DFT results

When Lu4SnGeTe2 (I-4) is calculated with MACE-MPA-0 (machine-learned potential) (remark: doubtful: the cell and its end members may not have kept one structure), the E_mix (ref. Lu2GeTe and Lu2SnTe, both I-42d) is -3.275 meV per atom.